Simulation summary

Within r2SCAN meta-GGA, a free-standing 2D crystal of ReWS$_3$Te [#11] (3 layers) is found to have a calculated band gap of 0.00 eV.
A free-standing 2D crystal of ordered Ta$_{0.5}$Nb$_{0.5}$S$_{0.25}$Se$_{1.75}$ [#8] (1 layer) was studied in DFT (PBEsol) (remark: doubtful), where its E$_{vac}$ − E$_F$ equals 4.85 eV.
The neutral Te vacancy (next to 3 Pd) in PtPdTe$_2$Se$_2$ [#156] (24-atom cell, from the pure elements) was studied in DFT (PBEsol), where its formation energy E$_f$ equals 1.44 eV.
Within MACE-MPA-0 (machine-learned potential), InScYN$_3$ [#10] is found to have a Voigt–Reuss–Hill shear modulus of 99.70 GPa, a VRH-averaged elastic modulus E of 249.1 GPa, a Hill-averaged Poisson ratio of 0.249, a polycrystalline longitudinal sound velocity of 6.987 km/s, a v$_t$ (polycrystal) of 4.038 km/s and a Debye temperature from elastic wave velocities of 565.3 K.
Within DFT-LDA, a free-standing 2D crystal of ReMoS$_2$Se$_2$ [#8] (1 layer) is found to have an E$_{vac}$ − E$_F$ of 4.35 eV.
Within DFT (PBEsol), a neutral Si-on-Ge antisite defect in ordered Si$_{0.5}$Ge$_{0.5}$O$_2$ [#65] (under -2.25% of biaxial strain in the (001) plane ({001} on the underlying tetragonal axes), 24-atom cell) is found to have a mean outward displacement of first-shell atoms from the defect site of -0.064 Å and a displacement d$_{max}$ of the most displaced host atom of 0.079 Å.
Within DFT-LDA, CuPt-ordered InAs$_{0.5}$Sb$_{0.5}$(11$\bar{2}$0) surface (8.8 Å film) is found to have an E$_{surf}$ of 0.53 J m⁻².
defect chalcopyrite mercury selenogallate was studied in r2SCAN meta-GGA, where its cell parameter a equals 5.808 Å and its lattice constant c equals 10.85 Å. Measurements on it find a = 5.715, c = 10.78 Å (defect chalcopyrite, 298 K).
Within PET-OMat-S (machine-learned potential), EuSrGe$_4$ [#119] is found to have a heat of formation of -0.50 eV/atom.
Within EAM (force field), CuAu$_2$Pt$_3$(100) surface [#12] (17.0 Å film) is found to have an E$_{surf}$ of 1.88 J m⁻².
Within DFT (PBE), the (110) surface of PtInAl [F-43m] (4.4 Å film) (remark: doubtful) is found to have a mean density of states in a window of roughly ±0.2 eV centred on E$_F$ of 0.627 states/eV per atom.
Within PBE+D3, ordered Sn$_{0.25}$Si$_{0.25}$Ge$_{0.5}$(010) surface [#42] (14.8 Å film, hydrogen-capped) is found to have a calculated band gap of 0.34 eV.
Within HSE06 hybrid DFT, CrTaN$_2$ [#156] is found to have a net spin moment of 0.42 μB/atom.
Within DFT (PBEsol), ordered Mg$_{0.6}$Zn$_{0.4}$O [#12] is found to have a lowest optical phonon frequency at Γ (imaginary shown as negative) of 135.9 cm-1.
Within r2SCAN meta-GGA, Cu$_2$CoRu [#156] is found to have a net spin moment of 0.55 μB/atom.
Within WC, a free-standing 2D crystal of MgSnO$_2$ (remark: doubtful) is found to have an EA of 2.47 eV.